First-principles data

crystal	space group	method	computed band gap [eV]
In4C2SSe	I-4	HSE	1.31
HfSb	P2$_1$3, cubic	WC	0.00